{"formula": "post-aragonite CaCO3", "case": "under an applied pressure of 4 GPa", "xc": "rSCAN", "remark": "doubtful", "conduction-band effective mass [m₀]": 1.77}
{"formula": "C6H2I2N2O", "sg": "P212121", "xc": "r2SCAN+D3(BJ)", "directionally averaged hole effective mass (harmonic mean) [m₀]": 1.988}
{"formula": "CoIrRu", "sg": "P3m1", "case": "under an applied pressure of 12 GPa", "xc": "LDA", "calculated band-gap energy [eV]": 0.0}
{"formula": "Nb2WV2", "sg": "R-3m", "case": "at the lattice parameters of V2WMn2", "xc": "MACE-MPA-0 (machine-learned potential)", "second-order elastic constant C44 [GPa]": 49.77, "Poisson's ratio (Hill)": 0.442, "polycrystalline P-wave velocity [km s⁻¹]": 6.272, "isotropic aggregate VS [km s⁻¹]": 2.017, "elastic-constant Debye temperature TD [K]": 290.4}
{"formula": "Y8Pd", "sg": "P-62m", "case": "-2.4% biaxial strain in the (0001) plane", "xc": "MACE-MPA-0 (machine-learned potential)", "ΔE vs. the undeformed cell [meV per atom]": 8.983, "avg. in-plane stress (+ = tension) [GPa]": -1.983}
{"formula": "Ca2Au2AsSb", "sg": "P3m1", "case": "+2% biaxial strain in the (0001) plane", "xc": "r²SCAN", "volume [A^3/atom]": 25}
{"formula": "HfO2", "case": "2D sheet", "xc": "LDA", "VBM depth below vacuum [eV]": 8.2}
{"formula": "RhNi3Nb4", "sg": "Pmmm", "xc": "LDA", "remark": "doubtful: it includes the strain energy of another functional's geometry", "formation energy per atom [eV/atom]": -0.2}